Compound & Space group & Method & Result \\
\hline
LaRu2P2 & I4/mmm & AM05 & volume 17.0 Å³/atom \\
trigonal Al₄S₂SeTe & No. 156 & DFT (LDA) & electron effective mass 0.64 m_e \\